Compound	System	Theory	Remark	Molecular adsorption energy (negative if bound) [eV]
amorphous SiO2 with 4.1 OH/nm²	H2O adsorbed on a full inhibitor layer of butylphosphonic acid (bound by BuPO3H2 + OH* → PC4H10O3* + H2O; 3.4 per nm²), in-plane cell area 1.45 nm²	optB88-vdW//r2SCAN+rVV10	r2SCAN+rVV10 missed its lab check on layers' densities and losses; one patch of a glass that a learned potential made; the slab has a lower form	-0.92
bare TiN(100) slab	MoOF4 adsorbed on a full inhibitor layer of acetylacetone (enol) (bound by Hacac → C5H7O2* + ½ H2; 3.4 per nm²), in-plane cell area 1.78 nm²	optB88-vdW//r2SCAN+rVV10	not checked against measurements; its electronic state is in doubt; the adsorbed precursor is ionized, so this holds only at about one per cell	-1.66
Ru (0001), bare	RuO4 adsorbed on a full inhibitor layer of ethanethiol (bound by EtSH → C2H5S* + ½ H2; 6.3 per nm²), less one molecule per cell,, in-plane cell area 1.57 nm²	optB88-vdW//r2SCAN+rVV10	not checked against measurements; its electronic state is in doubt; the inhibitors move aside, over an unknown barrier	-3.01
amorphous Si3N4 with 4.3 NH2 and 4.3 NH per 100 Å² of surface	tricarbonyl(trimethylenemethane)ruthenium adsorbed on a full inhibitor layer of methanesulfonic acid (bound by MeSO3H + NH2* → CH3SO3* + NH3; 3.4 per nm²), less one molecule per cell,, in-plane cell area 1.16 nm²	r2SCAN+rVV10	not checked against measurements; one patch of a glass that a learned potential made; the slab has a lower form	-0.67
bare Cu(111)	tetrakis(dimethylamido)hafnium adsorbed on a full inhibitor layer of methanethiol (bound by MeSH → CH3S* + ½ H2; 6.1 per nm²), 1.48 nm² cell	optB88-vdW//r2SCAN+rVV10	not checked against measurements	-0.88
amorphous Al2O3 with 7.2 OH/nm²	H2O adsorbed on a full inhibitor layer of ethanol (bound by EtOH + OH* → C2H5O* + H2O; 5.4 per nm²), in-plane cell area 1.11 nm²	ωB97M-V//r2SCAN+rVV10	r2SCAN+rVV10 missed its lab check on layers' densities and losses; one patch of a glass that a learned potential made; the reference surface relaxed to a lower form; the slab has a lower form	-0.84
bare W(110)	bis(diethylamino)silane adsorbed, 1.13 nm² cell	rev-vdW-DF2//r2SCAN+rVV10	this method missed its lab check on desorption; crowded by its periodic images	-3.50
amorphous TiO2 with 4.1 OH/nm²	HfCl4 adsorbed, in-plane cell area 1.46 nm²	HSE06-D3(BJ)//r2SCAN+rVV10	not checked against measurements; one patch of a glass that a learned potential made	-2.34
a-MoO3 with 4.1 OH/nm² (Mo native oxide model)	tetrakis(dimethylamido)hafnium adsorbed on a full inhibitor layer of acetic acid (bound by AcOH + OH* → C2H3O2* + H2O; 4.1 per nm²), less one molecule per cell,, in-plane cell area 1.46 nm²	HSE06-D3(BJ)//r2SCAN+rVV10	not checked against measurements; a structure isn't fully relaxed; its electronic state is in doubt; one patch of a glass that a learned potential made; the reference layer relaxed to a lower form	-1.86
amorphous HfO2 with 6.7 OH/nm²	tricarbonyl(2,3-dimethylbutadiene)ruthenium adsorbed, in-plane cell area 1.19 nm²	r2SCAN+rVV10	not checked against measurements; one patch of a glass that a learned potential made	-1.09
Mo (110), bare	MoF6 adsorbed, in-plane cell area 1.12 nm²	r2SCAN+rVV10	-	-3.39